First-principles data

At the derived from AMSET without the carriers' screening of phonons (r2SCAN's bands fitted to HSE06's, with spin-orbit coupling), and from the phonons' Boltzmann equation (r2SCAN) level, cubic NiSnTh (F-43m, No. 216) shows a maximum p-type thermoelectric figure of merit at 600 K (κL scaled from 300 K) of 0.703.
At the r2SCAN+rVV10 level, monoclinic As₃Ba₂Cd₂ (C2/m, No. 12) shows a bulk modulus of 48 GPa.
At the r2SCAN level, Fe3Zn10 (Fmm2) shows a formation energy of -0.02 eV per atom.
Experimentally, SrBi2Ta2O9 (Cmc21) has a band gap of 3.94 eV (photoconductivity). At the HSE06 level, Aurivillius-phase SrBi2Ta2O9 (Cmc21) shows a computed electronic band gap of 3.78 eV.
At the r2SCAN level, tetragonal BaCu₂O₂ (I4₁/amd, No. 141) shows a maximum directional lattice thermal conductivity at 300 K from the Boltzmann transport equation with r2SCAN of 3.17 W/(m K).
At the r2SCAN level, orthorhombic La₄SnTe₃ (Cmmm, No. 65) shows a width of the hyperbolic energy window of 0.00 eV, a CIE 1976 a,b chroma of 7, a L* colour parameter of 63, an a* of 0.00, a CIE b* of 7 and a minimum plasma energy over polarizations of 3.54 eV.
At the r2SCAN level, the monoclinic Mo₂VW₂ (20-1) surface (C2/m, No. 12) shows an E_vac − EF of 4.16 eV.
According to PBEsol, Zr8Sn4CN3 (P-3m1) has a total magnetic moment per atom of 0.00 Bohr magnetons per atom.